Simulation summary

crystal  system  theory  remark  QCC C_Q for In-115 [MHz]
amorphous InGaZnO₄ with a low mass density of 5.24 g cm⁻³  In atom (bonded to 5 O; to 4 O without the defect; 3.75 Å from the defect) at an O vacancy holding one H (charge -1; as H on metal; the missing O was bonded to 1 In, 1 Ga and 1 Zn; nearest metals Zn at 1.6 Å, Ga at 2.1 Å, In at 2.7 Å, In at 3.6 Å and In at 3.7 Å)  LAK on r²SCAN geometries  such values missed their lab check, which had only other elements; a learned potential made the glass; metals trap two of the electrons, and in HSE06 such forms are almost never as stable as charge +1; includes a lasting rearrangement of the glass  -157